{"compound": "Ca₂Rh", "space_group": "Fm3̄m", "method": "DFT-LDA", "formation energy [eV per atom]": -0.24}